compound & symmetry & method & remark & highest zone-center phonon [cm-1] \\
\hline
HfGeSi$_4$N$_8$ & F$\bar{4}$3m & PBEsol & without LO-TO splitting & 1031 \\